Calculated properties

Calculations on the gas-phase insertion ScCp2Cl + SiF2 → Sc(SiClF2)Cp2 with PBE0-D3(BJ)//ωB97X-D3(BJ) (remark: the same calculation in ωB97M-V missed its lab check on transition metals' reaction enthalpies; the bond is only partly broken in the product) yield a reaction enthalpy at 298 K of -106.4 kJ/mol.

Calculations on a Ga atom (bonded to 5 O; 3.86 Å from the defect) at interstitial H (charge -1; as H on metal; nearest metals Ga at 1.6 Å, Ga at 2.3 Å, Ga at 2.6 Å, Ga at 3.0 Å and Ga at 3.2 Å) in gallium zinc oxide (amorphous, 5 Ga per 1 Zn) with HSE06 on r²SCAN geometries (remark: such values missed their lab check; a learned potential made the glass; usually not the lowest form at this charge; the sign means little, as η is near 1) yield a quadrupole coupling C_Q of ⁷¹Ga of -8.2 MHz.

Calculations on As at an interstitial site in ordered GeSe0.25S0.75 in No. 2 (an ordered alloy) with DD-RSH-CAM (remark: a lower state may be missing; this method missed its lab check) yield a transition level above valence band (+3/+1) of 0.34 eV, a transition level below conduction band (+3/+1) of 1.23 eV, a transition level above valence band (+1/-1) of 0.42 eV and a transition level below conduction band (+1/-1) of 1.15 eV.

With LAK on r²SCAN geometries, we obtain for R-3c α-Ga2O3 with 1.56% Nb_Ga (Nb concentration 6.5×10²⁰ cm⁻³) (periodic array of neutral dopants, at the undoped r2SCAN lattice, no spin-orbit coupling) (remark: the same calculation in HSE06 missed its lab check; dopant states pin the Fermi level, so the carrier count is an estimate) a Fermi level above the valence band edge of 4.002 eV.